Crystal, Space group, Theory, Result
Fe₃Co, P2/m, GGA-PBEsol, "⟨dNN⟩ (Co site, 8-fold coordination) 2.435 Å"
C₂H₂N₂S₂, Pbca, evGW0@r2SCAN, computed electronic band gap 5.46 eV